Calculated properties

With ωB97M-V/SMD//B3LYP-D4, we obtain for the first intermediate in the aqueous cleavage of the Ge-Si bond of GeH(OH)2-SiH3 (a cluster model of SiGe) by HF2⁻ with NH4⁺ (3 further explicit waters, etchant at 1 mol/L, its parts already together, associative path; at this point: adduct) a Ge-Si Wiberg bond order (bond to the leaving group) of 0.94, an intrinsic atomic orbital charge on the central Ge of 1.04 e, an intrinsic atomic orbital charge on the leaving Si of 0.40 e and a Ge-F Wiberg bond order (new bond) of 0.36.